Simulation summary

When Co$_{2}$CaSiGe (Fmm2) is calculated with SevenNet-l3i5 (machine-learned potential), the volume is 16 Å³ per atom. We ran r²SCAN on lithium thallium sulfide (LiTlS) (P3m1) (+1.12% shear deformation between [0001] and [1-100]) (remark: without LO-TO splitting) and found that its top optical phonon is 373 cm⁻¹. When the Mo-Rh-Ni compound Mo$_{2}$RhNi (P4/mmm) is calculated with r²SCAN, the density is 10.66 g/cm³, the mean distance to the nearest neighbour is 2.663 Å, the lattice constant a is 3.766 Å, the lattice constant c is 3.884 Å and the mean distance from the Rh site to its 12 nearest neighbours is 2.691 Å. When barium manganese silicide (BaMnSi) (P4/nmm) is calculated with vdW-DF-cx, the net moment is 1.0 μB per atom. We ran GGA-PBEsol on YCd2SbO6 (R3) and found that its mean electron mass is 0.28 electron masses. We ran HSE on niobium vanadium silicide (NbV$_{2}$Si$_{6}$) (C222) and found that its computed band gap is 0.0 eV. We ran LDA+SOC on MgNa$_{2}$SiTe$_{4}$ (I-42m) and found that its lowest optical phonon at the zone centre (negative if imaginary) is 55.55 cm⁻¹. When magnesium mercury zinc selenide (Mg$_{2}$HgZn$_{2}$Se$_{5}$) (I-4m2) (under 0.5 GPa) is calculated with LDA+U, the computed band gap is 1.0 eV.